{"formula": "TiTaO₄", "sg": "Pc", "xc": "r2SCAN+U", "ferromagnetic stabilization energy relative to the lowest competing magnetic order [meV per magnetic atom]": -2}
{"formula": "Cu₂MgSiTe₄", "sg": "I4̄2m", "xc": "r2SCAN+rVV10", "net spin moment [Bohr magnetons per atom]": 0.00}
{"formula": "NbMoO₄", "sg": "P2/c", "xc": "r2SCAN+U", "ρ [g/cm^3]": 5.91, "energy relative to competing phases [meV per atom]": -60}
{"formula": "Mg₂CdAs₂", "sg": "Ibca", "xc": "r²SCAN", "modulus of rigidity [GPa]": 28, "tensile modulus [GPa]": 71}
{"formula": "B6TeO12", "sg": "Pnnm", "case": "(211) surface", "xc": "r²SCAN", "E_vac − E_VBM [eV]": 7.47}
{"formula": "AlSnPO₆", "sg": "P312", "case": "temperature: 300, grain: 20", "xc": "Boltzmann equation in r2SCAN", "r2SCAN BTE lattice thermal conductivity at room temperature, averaged over x, y and z [W/m-K]": 29.77, "lowest directional κ_L at room temperature (r2SCAN, phonon BTE) [W/m-K]": 29.59, "κ_ph anisotropy ratio (max/min, 300 K, r2SCAN-BTE)": 1.01, "average phonon broadening relative to mode frequency at room temperature from the BTE with the r2SCAN functional [%]": 0.63, "relative coherence contribution to the lattice thermal conductivity at room temperature (BTE, r2SCAN) [%]": 0.85, "average lattice thermal conductivity at room temperature for a grain size of 20 nm (r2SCAN) [W/m-K]": 8.2}
{"formula": "LiMoN2", "sg": "P63/mmc", "case": "(10-13) surface", "xc": "r²SCAN", "surface energy [J/m^2]": 1.13}
{"formula": "GeSiSe₃", "sg": "C2/m", "xc": "strained cells' levels (r2SCAN, without spin-orbit coupling)", "electron DP constant [eV]": 3.3}
{"formula": "InTa3Se2", "sg": "P4/mmm", "xc": "PBEsol", "modulus of rigidity [GPa]": 38, "tensile modulus [GPa]": 98}
{"formula": "Au₂Be(0 1 2) surface", "sg": "Pnnm", "xc": "r²SCAN", "surface energy [J/m^2]": 0.76}
{"formula": "beryllium arsenide (Be₃As₂)", "sg": "I4₁/acd", "case": "no spin", "xc": "r²SCAN", "theoretical band gap [eV]": 1.06}
{"formula": "CeV₄O₁₂", "sg": "Pbcn", "xc": "r²SCAN", "net spin moment [Bohr magnetons per atom]": 0.00}